Computed values

| Crystal | Space group | Method | Result |
|---|---|---|---|
| K3Ce3PuO8 | R-3m | r2SCAN+U | electron density of states mass 16 m_e; effective density of conduction states at 300 K 1.6e+21 per cm³; distance to the next conduction band of its spin 0.13 eV; hole density of states mass 27 m_e; effective density of valence states at 300 K 3.4e+21 per cm³; distance to the next valence band of its spin 0.02 eV |
| monoclinic Na3GaRh2O6 | C2/m | r2SCAN | nearest neighbours (Ga–O) 2.03 Å; nearest neighbours (Rh–O) 2.07 Å; nearest neighbours (Na–O) 2.35 Å |
| tetragonal BaPtGa3 | I4mm | r2SCAN | reflectance (450 nm) 50 %; reflectance (550 nm) 65 %; reflectance (633 nm) 70 %; reflectance (650 nm) 71 % |
| CaScFe2Si2C | Cm | r2SCAN | elastic constant (C46) 0.3 GPa |